* TeSe in P3221, gap: HSE06, wavelength: 589, thickness: 500: r2SCAN+D4 with independent particles and HSE06's gap high-frequency dielectric constant ε∞ in the independent-particle approximation 14.42